## CC(O)CHCO adsorbed on the Ru (10-11) facet
rev-vdW-DF2 results
closest C(ads)–Ru(surf) contact: 2.00 angstrom
closest O(ads)–Ru(surf) contact: 2.11 angstrom
largest C-C bond length inside the adsorbate: 1.45 angstrom
largest C-O bond length inside the adsorbate: 1.35 angstrom
intra-adsorbate C–H bond length: 1.09 angstrom